formula	symmetry	system	theory	total magnetic moment per atom [Bohr magnetons per atom]
CoNi2Cu	R-3m	(11-20) surface, 3.7 Å film	DFT-PBEsol	0.81
Ir3Co	R-3m	(11-20) surface, 6.7 Å film	DFT-HSE06	0.71